Crystal, Symmetry, Case, Functional, Remark, Result, observed
HfZrN2Cl2, -, freestanding sheet, PBE, -, ionization energy 6.6 eV, -
orthorhombic SiP2, No. 55, "freestanding sheet, 2-layer-thick film", r²SCAN+D3(BJ), -, hole mass (harmonic mean over directions) 1.225 m_e, -
CdInAlO4, R3m, -, PBEsol, -, computed smallest direct gap 0.998 eV, -
Hf3SSe5, No. 146, "freestanding sheet, 2-layer-thick film", rSCAN, -, electron effective mass 0.39 electron masses, -
zinc-blende AlP, -, -, revPBE, -, computed band gap 1.7 eV, "band gap = 2.45 eV (zincblende, 298 K, indirect)"
ordered Sn0.5Ge0.5, No. 12, "(100) facet, thickness t = 16.1 Å", PBEsol, -, surface energy 0.5 J/m², -
HfZrTi2O8, No. 82, -, PBEsol, -, density 6.485 g/cm³; mean distance to the nearest neighbour 1.894 Å; lattice constant a 4.937 Å; lattice constant c 10.37 Å; mean distance from Zr to its 4 nearest neighbours 2.139 Å; mean distance from Ti to its 4 nearest neighbours 1.847 Å, -
MgO, No. 225, "(110) facet, thickness t = 6.0 Å", PBE+D3(BJ), -, ionization energy 4.7 eV, MgO (Fm-3m): ionisation energy = 9.1 eV (UPS)
MgCd2Zn3O6, No. 146, -, SevenNet-l3i5 (machine-learned potential), -, shear modulus (Hill average) 30.75 GPa; Young's modulus (Hill average) 84.35 GPa; highest zone-centre vibration of the computed cell 543.0 cm⁻¹; energy of mixing from MgZnO2 and CdZnO2 in the P3m1 structure -0.451 meV/atom; Poisson's ratio (Hill average) 0.372; longitudinal speed of sound in a polycrystal 5.271 km/s, -
BaSrMoO4, No. 107, -, PBE, -, lattice constant a 3.971 Å; lattice constant c 13.34 Å; density 6.079 g/cm³; mean distance to the nearest neighbour 2.192 Å; mean distance from Mo to its 6 nearest neighbours 2.032 Å, -
Ca, -, "(110)-oriented film, thickness ~10 Å, Sr replacing the outermost Ca atoms", PBEsol, -, mean distance to the nearest neighbour 3.807 Å; height between the outermost atoms 8.092 Å; distance from a replaced site to the nearest atom of the rest of the film 3.973 Å, -
CdZnSeTe, No. 160, "(11-20) facet, thickness t = 15.3 Å", PBE, -, mean distance to the nearest neighbour 2.556 Å; distance between the film's outermost nuclei 13.52 Å; shortest distance between two atoms 2.407 Å, -
Ti3Al8, No. 12, -, PBE, -, volume 16 Å³ per atom, -
AgCuAs2S2, No. 31, "(100) facet, thickness t = 5.8 Å", PBE+D3, -, electron affinity 4.0 eV, -
Ga6AlAs7, No. 8, "neutral Al antisite on the Ga site (site 1 of 6), simulation box of 42 atoms", HSE06@PBE, -, computed widest gap near the Fermi level 1.430 eV; computed gap between filled and empty levels 1.430 eV, -
ordered GeS0.5Se0.5, No. 8, "(010) facet, thickness t = 7.7 Å", LDA, doubtful: it includes the strain energy of another functional's geometry, surface energy 0.4 J/m², -